Calculated properties

GGA-PBE gives HfZrSi2O8 (space group I-4m2) a min. optical phonon freq. at Γ (imag. as negative) of 135.6 cm^-1.